Q: What does r2SCAN on HSE06 geometries give for As on Ga's site in wurtzite GaN in P63mc (charge +1, spin 1/2, about C3v symmetry, nucleus: Ga with 4 N at 1.93 to 1.94 Å, 1.93 Å from the atom with the most spin, mean of 3 alike) (remark: this charge is never the stable one; the isotropic part lacks core polarization; in a test radical the isotropic part was over 25% off the all-electron value)?
A: The isotropic ⁶⁹Ga hyperfine coupling a is -34.9 MHz and the axial ⁶⁹Ga hyperfine coupling b (A∥ = a + 2b) is 1.76 MHz.

Q: What does r2SCAN on HSE06 geometries give for a gallium–oxygen divacancy (V_{Ga}–V_{O}) in β-Ga2O3 in C2/m (charge 0, spin 1/2, on the Ga site with 4 O at a mean 1.84 Å and the O site with 3 Ga at a mean 1.91 Å, about Cs symmetry, nucleus: Ga with 6 O at 1.96 to 2.03 Å, part of the defect, 3.67 Å from the atom with the most spin) (remark: the isotropic part lacks core polarization; in a test radical the isotropic part was over 25% off the all-electron value)?
A: The isotropic ⁶⁹Ga hyperfine coupling a is -5.39 MHz and the axial ⁶⁹Ga hyperfine coupling b (A∥ = a + 2b) is 0.39 MHz.

Task: estimate the r2SCAN on HSE06 geometries result for the aluminum-fluorine pair (Al_{Ga}–F_{i}) in InGaZnO4 in P2/m (Ga and Zn ordered in rows, charge 0, spin 1/2, about C1 symmetry, nucleus: Ga with 5 O at 1.87 to 2.14 Å, 3.44 Å from the atom with the most spin) (remark: the isotropic part lacks core polarization; in a test radical the isotropic part was over 25% off the all-electron value).
Answer: isotropic ⁶⁹Ga hyperfine coupling a -37.9 MHz and axial ⁶⁹Ga hyperfine coupling b (A∥ = a + 2b) 0.99 MHz